Q: What does DFT (r2SCAN) give for one S atom captured by the Ir monovacancy in iridium oxide (IrO2) (P42/mnm) (S next to 3 O, including the vacancy's formation, S taken from S2 gas, removed Ir referred to the pure element) (remark: not checked against measurements)?
A: The solution energy (without zero-point energy) is 2.36 eV and the solution energy (with zero-point energy) is 2.42 eV.